At the r2SCAN meta-GGA level, a Ti_W^{0} center in trigonal TiWP2 (P-3m1, trigonal) (36-atom simulation cell, with respect to the elemental phases) shows an E_f of -1.64 eV. At the r2SCAN meta-GGA level, trigonal CoAl3 (P-3m1, trigonal) shows a cell volume per atom of 14.0 A^3/atom. At the DFT-LDA level, an Al_Si center in tetragonal MgNiSi (I4/mmm, tetragonal) (1/10 substitution) shows a DOS within ~0.4 eV of EF of 0.507 states/eV per atom. At the PET-MAD-S 1.6 (machine-learned potential) level, monoclinic Cd4HgS2Se3 (Cm, monoclinic) shows a S-wave velocity of the polycrystalline material of 1.603 km/s and a Debye temperature from elastic constants of 178.1 K. At the vdW-DF3-opt2 level, monoclinic Ga2AlAs3 (C2, monoclinic) (remark: doubtful: it includes the strain energy of another functional's geometry) shows a formation energy of -0.37 eV atom⁻¹. According to GGA-PBEsol, tetragonal MgYAg2 (P4/mmm, tetragonal) has a DOS within ~0.4 eV of EF of 0.617 states/eV per atom, a shear modulus (VRH average) of 26.85 GPa, an isotropic Young's modulus in the Voigt–Reuss–Hill (VRH) scheme of 71.43 GPa, a C11 of 85.93 GPa, a C12 of 58.19 GPa and a C13 of 60.04 GPa. According to r²SCAN+rVV10, Fe4NiGa2 (R-3m) has a DOS within ~0.4 eV of EF of 0.554 states/eV per atom, a spin polarization ratio near the Fermi energy of -30.13 % and a max. atomic spin moment ms of 2.677 μB. According to SOGGA11, orthorhombic MnFePd2PtNi3 (Pmmm, orthorhombic) (remark: doubtful: it includes the strain energy of another functional's geometry) has an alloy formation enthalpy from the Pmmm parent compounds MnFePt3Ni3 and MnFePd3Ni3 of 4.739 meV/atom. At the HSE06 hybrid DFT level, hexagonal Nb2W5C2N5 (P-6m2, hexagonal) (remark: doubtful: it includes the strain energy of another functional's geometry) shows a formation energy of -0.53 eV atom⁻¹. According to PET-OMAD-S (machine-learned potential), the (101) tetragonal HfPt2 surface (I4/mmm, tetragonal) (12.7 Å slab) has a γ_surf of 2.21 J/m^2. According to HSE06 hybrid DFT, a neutral H interstitial in LaCu3Ga4 (P4/mmm) (32-atom cell, from the pure elements) (remark: doubtful: it includes the strain energy of another functional's geometry) has an E_f of -0.23 eV. At the r2SCAN meta-GGA level, rhombohedral Ag4Cu3 (R-3m, rhombohedral) shows a DOS within ~0.4 eV of EF of 0.269 states/eV per atom. According to r2SCAN meta-GGA, tetragonal La3YSc4Pt8 (I4/mmm, tetragonal) has a cell volume per atom of 20.5 A^3/atom. According to HSEsol, hexagonal Ti2VC (P6_3/mmc, hexagonal) has a computed electronic band gap of 0.00 eV. At the GGA-PBEsol level, the (11-20) surface of BaSrMgPd (R3m) (6.9 Å film) shows a work function Φ of 2.78 eV. According to GGA-PBEsol, a neutral O interstitial in α-BaZrP2O8 (C2/m) (36-atom cell) has a computed largest Eg near the Fermi energy of 3.297 eV and a computed HOMO-LUMO gap of 3.297 eV.